DFT (r2SCAN) run on TaCu(001) surface (P4/nmm, no. 129) finished: surface energy σ = 1.64 J/m^2